First-principles data

Mg$_2$Zn$_3$S$_4$Te (space group R3m) by r²SCAN => ΔH$_f$ -1.1 eV per atom
AgIn$_3$P$_2$Te$_2$ (space group P-4m2) by PBEsol => ΔH$_f$ -0.2 eV per atom
CaBiO$_3$ (space group R3) by r²SCAN => ΔH$_f$ -2.0 eV per atom
Sr$_2$GeS$_4$ (space group Fddd) by PET-OMat-S (machine-learned potential) => ΔH$_f$ -1.4 eV per atom
Ba4Zn3F14 (space group P-62m) by r²SCAN => ΔH$_f$ -3.5 eV per atom
Y$_7$Ni$_2$TeSe (space group Imm2) by r2SCAN+rVV10 (remark: doubtful: it includes the strain energy of another functional's geometry) => ΔH$_f$ -0.8 eV per atom
NbCoCuIn (space group F-43m) by SCAN+rVV10 (remark: doubtful: it includes the strain energy of another functional's geometry) => ΔH$_f$ 0.0 eV per atom
NaOsO$_3$ (space group Pnma) by r2SCAN+rVV10 (remark: doubtful: it includes the strain energy of another functional's geometry) => ΔH$_f$ -1.4 eV per atom
CsRbOsO$_4$ (space group I-4) by LDA (remark: doubtful: it includes the strain energy of another functional's geometry) => ΔH$_f$ -1.6 eV per atom
LaPdGa2Si (space group Imm2) by PBEsol => ΔH$_f$ -0.8 eV per atom
InGaS$_2$ (space group C2/c) by r²SCAN => ΔH$_f$ -0.7 eV per atom
Ag4TeSeS4 (space group No. 8) by PET-OMat-S (machine-learned potential) => ΔH$_f$ 0.0 eV per atom
CuIn$_2$AsS$_2$ (space group I-4m2) by PBEsol => ΔH$_f$ -0.4 eV per atom
La$_2$YGa$_3$N$_6$ (space group C2) by LAK (remark: doubtful: it includes the strain energy of another functional's geometry) => ΔH$_f$ -1.1 eV per atom
LaY5Sb6 (space group C2/m) by optPBE-vdW (remark: doubtful: it includes the strain energy of another functional's geometry) => ΔH$_f$ -1.2 eV per atom
BaNiSn (space group P213) by r²SCAN => ΔH$_f$ -0.5 eV per atom
Li$_2$AgAsSe$_4$ (space group I-42m) by HSE06 => ΔH$_f$ -0.6 eV per atom
Zr$_2$TiGe$_2$ (space group P4/mbm) by TPSS (remark: doubtful: it includes the strain energy of another functional's geometry) => ΔH$_f$ -0.8 eV per atom
Ca$_3$LaNi$_8$ (space group R3m) by SevenNet-0 (machine-learned potential) => ΔH$_f$ -0.2 eV per atom
Hg$_8$SeTe$_7$ (space group P-42m) by PET-MAD-S 1.6+D3(BJ) (machine-learned potential) => ΔH$_f$ -0.2 eV per atom
K2Ni3Se4 (space group Fddd) by PET-OMat-S (machine-learned potential) => ΔH$_f$ -0.6 eV per atom
Co5Se8 (space group F-43m) by HSE06 (remark: doubtful: it includes the strain energy of another functional's geometry) => ΔH$_f$ -0.2 eV per atom
SrNiAs$_2$ (space group Cmcm) by rMS-RPBEl (remark: doubtful: it includes the strain energy of another functional's geometry) => ΔH$_f$ -0.7 eV per atom
Nb2WSi3Ge3 (space group C2) by AM05 (remark: doubtful: it includes the strain energy of another functional's geometry) => ΔH$_f$ -0.4 eV per atom